Calculated properties

interstitial B at the Σ3 (112)[1-10] symmetric tilt grain boundary in L12 Al3Sc, 1.22 solutes per nm² of boundary
functional: r²SCAN
smallest distance between an boron atom and any aluminum atom: 2.13 angstrom
smallest distance between an boron atom and any scandium atom: 2.63 angstrom
segregation-induced normal expansion of the grain boundary, relative to the undecorated boundary: 0.09 angstrom